Calculated properties

LaPdAgGe2 (No. 119) / r2SCAN meta-GGA / unscreened plasma energy of free electrons: 5.19 eV / least unscreened plasma energy over polarisations: 4.60 eV / lowest plasmon: 13.54 eV / sunlight absorbed by an opaque piece: 46 % / daylight through a 10 nm film: 34 % / width of hyperbolic range: 0.00 eV
TbNi3Ga2 (No. 191) / r2SCAN meta-GGA / unscreened plasma energy of free electrons: 4.07 eV / least unscreened plasma energy over polarisations: 2.17 eV / lowest plasmon: 14.95 eV / plasmonic quality −ε1/ε2 at 633 nm: 0.34 / sunlight absorbed by an opaque piece: 39 % / daylight through a 10 nm film: 30 %
Sr2Mg3Ir2 (No. 12) / r2SCAN meta-GGA / unscreened plasma energy of free electrons: 3.32 eV / least unscreened plasma energy over polarisations: 2.87 eV / lowest plasmon: 6.86 eV / plasmonic quality −ε1/ε2 at 633 nm: 0.37 / sunlight absorbed by an opaque piece: 42 % / daylight through a 10 nm film: 35 %
Ca3AuSn3Bi2 (P-62m) / r2SCAN+rVV10 / unscreened plasma energy of free electrons: 4.55 eV / least unscreened plasma energy over polarisations: 3.57 eV / lowest plasmon: 11.46 eV / sunlight absorbed by an opaque piece: 41 % / daylight through a 10 nm film: 23 % / width of hyperbolic range: 0.00 eV
ScPd14Cu (No. 123) / r2SCAN meta-GGA / unscreened plasma energy of free electrons: 4.84 eV / least unscreened plasma energy over polarisations: 4.30 eV / lowest plasmon: 8.05 eV / plasmonic quality −ε1/ε2 at 633 nm: 0.71 / sunlight absorbed by an opaque piece: 30 % / daylight through a 10 nm film: 24 %
Cu5Si2S7 (No. 9) / r2SCAN meta-GGA / unscreened plasma energy of free electrons: 1.30 eV / least unscreened plasma energy over polarisations: 1.06 eV / sunlight absorbed by an opaque piece: 78 % / daylight through a 10 nm film: 85 % / mean interband ε2 from 800 to 2500 nm: 3.0
ZrNiSi2 (No. 63) / r2SCAN meta-GGA / unscreened plasma energy of free electrons: 3.27 eV / least unscreened plasma energy over polarisations: 2.28 eV / lowest plasmon: 18.84 eV / sunlight absorbed by an opaque piece: 43 % / daylight through a 10 nm film: 21 % / width of hyperbolic range: 0.00 eV
YCu11Si (No. 12) / r2SCAN meta-GGA / unscreened plasma energy of free electrons: 4.90 eV / least unscreened plasma energy over polarisations: 4.42 eV / lowest plasmon: 13.13 eV / plasmonic quality −ε1/ε2 at 633 nm: 0.85 / sunlight absorbed by an opaque piece: 29 % / daylight through a 10 nm film: 29 %
Sc5AsS5 (C2/m) / r2SCAN meta-GGA / unscreened plasma energy of free electrons: 3.69 eV / least unscreened plasma energy over polarisations: 3.18 eV / lowest plasmon: 1.48 eV / width of clear window above plasmon: 0.00 eV / sunlight absorbed by an opaque piece: 64 % / daylight through a 10 nm film: 75 %
Sc2ZnIn (No. 123) / r2SCAN meta-GGA / unscreened plasma energy of free electrons: 3.54 eV / least unscreened plasma energy over polarisations: 3.47 eV / lowest plasmon: 12.86 eV / plasmonic quality −ε1/ε2 at 633 nm: 0.00 / sunlight absorbed by an opaque piece: 47 % / daylight through a 10 nm film: 24 %
Ca2CuAu3Ge4 (P-4m2) / r2SCAN meta-GGA / unscreened plasma energy of free electrons: 5.33 eV / least unscreened plasma energy over polarisations: 5.13 eV / lowest plasmon: 13.62 eV / plasmonic quality −ε1/ε2 at 633 nm: 0.63 / sunlight absorbed by an opaque piece: 37 % / daylight through a 10 nm film: 47 %
Ti4VSi3 (No. 140) / r2SCAN meta-GGA / unscreened plasma energy of free electrons: 2.56 eV / least unscreened plasma energy over polarisations: 1.99 eV / lowest plasmon: 18.98 eV / sunlight absorbed by an opaque piece: 45 % / daylight through a 10 nm film: 24 % / width of hyperbolic range: 0.00 eV
SrCoGa5 (No. 123) / r2SCAN meta-GGA / unscreened plasma energy of free electrons: 4.62 eV / least unscreened plasma energy over polarisations: 3.94 eV / lowest plasmon: 14.04 eV / plasmonic quality −ε1/ε2 at 633 nm: 0.14 / sunlight absorbed by an opaque piece: 36 % / daylight through a 10 nm film: 14 %
Ni2CuAuZn4 (R-3m) / r2SCAN meta-GGA / unscreened plasma energy of free electrons: 6.66 eV / least unscreened plasma energy over polarisations: 6.00 eV / lowest plasmon: 13.09 eV / plasmonic quality −ε1/ε2 at 633 nm: 0.70 / sunlight absorbed by an opaque piece: 30 % / daylight through a 10 nm film: 40 %
RuRh9Pt2 (No. 123) / r2SCAN meta-GGA / unscreened plasma energy of free electrons: 7.33 eV / least unscreened plasma energy over polarisations: 6.40 eV / lowest plasmon: 8.96 eV / plasmonic quality −ε1/ε2 at 633 nm: 1.1 / sunlight absorbed by an opaque piece: 17 % / daylight through a 10 nm film: 10 %
Ni9Ge4B2 (I-42m) / r2SCAN meta-GGA / unscreened plasma energy of free electrons: 3.03 eV / least unscreened plasma energy over polarisations: 2.41 eV / lowest plasmon: 20.13 eV / plasmonic quality −ε1/ε2 at 633 nm: 0.13 / sunlight absorbed by an opaque piece: 44 % / daylight through a 10 nm film: 26 %